First-principles data

Crystal & Symmetry & Case & Theory & Remark & Result \\
\hline
Pt$_7$Ag & Fm-3m & - & PBEsol & - & Poisson's ratio ν$_H$ in the Hill approximation 0.360; longitudinal wave velocity of the polycrystalline aggregate 4.311 km/s; transverse elastic wave velocity in the polycrystal 2.017 km/s; Θ$_D$ (elastic) 273.2 K \\
Lu2O3 & R-3c & - & HSE06 & - & CBM effective mass 0.39 m_e \\
La$_2$Pt$_3$Ag$_3$ & Amm2 & ε$_{biax}$ = +3.6% in the (001) plane & PBEsol & - & electronic DOS in a window of about ±0.2 eV centered on the Fermi energy 0.508 states/eV per atom; energy relative to the unstrained structure 16.60 meV per atom; mean in-plane stress (negative in compression) 2.512 GPa \\
ordered SnTe$_{0.25}$S$_{1.75}$ & P3m1 & ε$_{biax}$ = +1.5% in the (0001) plane & GW (G0W0@r2SCAN) & - & calculated band-gap energy 1.72 eV \\
GaBN$_2$ & P3m1 & - & PBEsol+SOC & - & hole conductivity effective mass (directional harmonic mean) 0.697 m_e \\
CoRuNi$_{16}$ & C2/m & - & PBEsol & - & avg. NN distance at the Ni site (12 neighbors) 2.466 Å \\
Pt$_2$CuAl$_4$ & C2/m & - & r2SCAN & - & electronic DOS in a window of about ±0.2 eV centered on the Fermi energy 0.280 states/eV per atom; Voigt–Reuss–Hill shear modulus 52.17 GPa; VRH-averaged elastic modulus E 139.7 GPa; Poisson's ratio ν$_H$ in the Hill approximation 0.339; longitudinal wave velocity of the polycrystalline aggregate 4.809 km/s; transverse elastic wave velocity in the polycrystal 2.376 km/s \\
CoNiPt2 & P-1 & - & HSEsol & - & net magnetization 0.95 μ_B/atom \\
TiVO$_3$ & Pm-3m & - & PBEsol & not the ground state; doubtful & electronic DOS in a window of about ±0.2 eV centered on the Fermi energy 0.775 states/eV per atom; highest spin magnetic moment among all atomic sites 1.459 μB \\
Hf2ZrVO8 & P-42m & - & PET-OMat-S (machine-learned potential) & - & mean atomic volume 10.9 Å³ per atom \\
Sc$_3$RuGa$_2$Zn$_3$ & P-62m & - & PBEsol & - & incompressibility 99 GPa \\
Nb$_3$VSe$_{10}$ & Pm & - & PET-MAD-S 1.6+D3(BJ) (machine-learned potential) & - & lowest Γ-point phonon frequency excluding acoustic modes (imaginary reported as negative) 11.71 cm⁻¹ \\